Crystal  Space group  System  Functional  Remark  Result
ruthenium metal  P63/mmc  substitutional silver atom (Ag_Ru)  r2SCAN  -  relaxation volume (216-site supercell) 3.2 Å³; distance from the defect atom to the nearest Ru atom 2.70 Å; Bader charge of the Ag defect atom -0.12 e
baddeleyite (zirconium oxide)  -  zirconium interstitial (Zr_i), in its lowest form at each charge  r2SCAN  a doubtful state; not checked against measurements  relaxation volume (charge +4, Fermi level at the valence band top) 20.4 Å³; relaxation volume (charge +4, Fermi level at the conduction band bottom) 20.9 Å³; slope of the formation energy with tensile biaxial strain in the (001) plane (charge +4, Fermi level at the valence band top) -203 meV/%; slope of the formation energy with tensile strain under uniaxial stress along [100] (charge +4, Fermi level at the valence band top) -12 meV/%